| crystal | space group | case | experiment | functional | remark | result |
|---|---|---|---|---|---|---|
| CaB2GeO6 | R-3 | - | - | TM | - | atomic volume 10.1 Å^3/atom |
| ordered BaSe0.75Te0.25 | I4/mmm | +1% [110] uniaxial strain | - | r2SCAN meta-GGA | without LO-TO splitting | top zone-centre optical mode 129 cm-1 |
| ordered Sn0.25Si0.625Ge0.125 | Pm | - | - | HSE06 hybrid DFT | - | atomic volume 23.7 Å^3/atom |
| ordered PtSi0.5Ge1.5 | Pm | - | - | r2SCAN meta-GGA | - | theoretical Eg 0.00 eV |
| Cu2ZnGa2Se5 | Cm | - | - | r2SCAN meta-GGA | - | atomic volume 22.0 Å^3/atom |
| bismuth(III) sulfide | R-3c | - | Bi2S3 (Pnma): smallest direct gap 1.7 eV (electrodeposited film) | HISS+SOC | - | theoretical minimum direct band gap 1.028 eV |
| Ir2CuAl | P4mm | - | - | TM | - | ΔEf -0.18 eV atom⁻¹ |
| yavapaiite-type BaGeP2O8 | C2/m | - | - | HSE06 hybrid DFT | - | theoretical Eg 6.55 eV |
| Ca3S2BrCl | Cm | - | - | r2SCAN-L | doubtful | hole effective mass (harmonic mean over directions) 1.033 m_0 |
| Ga4GeO4 | I-4 | - | - | r2SCAN meta-GGA | - | lowest Γ-point phonon frequency excluding acoustic modes (imaginary reported as negative) 116.8 cm-1; average ε∞ 5.574; static refractive index n(0) averaged over directions 2.361 |
| SrLaAu2P2 | P-3m1 | -2.4% [11-20] uniaxial strain | - | HSE12s | - | atomic volume 22.5 Å^3/atom |
| Sn2PbSi | I-42d | +1% [110] uniaxial strain | - | r2SCAN meta-GGA | - | cell parameter a 6.424 angstrom; lattice parameter c 12.57 angstrom; crystallographic density Dx 6.053 g cm⁻³; mean nearest-neighbor separation 2.695 angstrom; min. Sn–1NN distance 2.625 angstrom; largest Sn–ligand distance in the first coordination shell 2.914 angstrom |
| SrRh2Ge2 | I4/mmm | - | - | r2SCAN meta-GGA | - | N(E) within ~0.2 eV of EF 0.279 states/eV per atom; ħω_p (directional average) 4.077 eV; ab-plane unscreened plasma frequency 3.548 eV; ħω_p,c 4.970 eV; direction-averaged ρλ 20.95 10⁻¹⁶ Ω m²; (ρλ)_ab 24.05 10⁻¹⁶ Ω m² |
| CaCu2Si2N | Fmmm | - | - | HSE06 hybrid DFT | - | atomic volume 14.9 Å^3/atom |
| Mg3Zn2O5 | C2/m | -1.5% biaxial strain in the (010) plane | - | DFT (PBEsol) | - | atomic volume 9.3 Å^3/atom |
| La2RhCuC | P4/mmm | in the La2RhAuC lattice | - | HSE06 hybrid DFT | - | N(E) within ~0.2 eV of EF 0.356 states/eV per atom |
| InGaAl4P2As4 | Cm | - | - | PET-OMat-S (machine-learned potential) | - | ΘD (elastic) 366.2 K |
| HfIn3N4 | Pm-3m | - | - | GFN1-xTB (tight binding) | without LO-TO splitting | top zone-centre optical mode 311 cm-1 |
| MgCu2SnTeSe3 | Cm | - | - | r2SCAN meta-GGA | - | ΔEf -0.55 eV atom⁻¹ |
| Al2SnTe | I-42d | - | - | DFT (PBEsol) | - | modulus of rigidity (Hill average) 23.17 GPa; Young's modulus (Voigt–Reuss–Hill average) 59.41 GPa; C11 65.88 GPa; C12 36.38 GPa; C13 34.19 GPa |
| Y2RuAl | P4/mmm | - | - | HSE06 hybrid DFT | - | C13 62.16 GPa; C33 107.4 GPa; C44 59.52 GPa; Hill-averaged Poisson ratio 0.253; longitudinal wave velocity of the polycrystalline aggregate 5.122 km/s; polycrystalline shear wave velocity 2.946 km/s |
| LiSr2AgO4 | P4/mmm | - | - | r2SCAN+D4 | - | lowest Γ-point phonon frequency excluding acoustic modes (imaginary reported as negative) 104.9 cm-1 |
| SrMo2O4 | I41/amd | - | - | LDA+U | - | max. atomic spin moment ms 2.472 Bohr magnetons |
| NiPt | P4/mmm | on the lattice of RuPt | - | PET-OMat-S (machine-learned potential) | without LO-TO splitting | top zone-centre optical mode 174 cm-1 |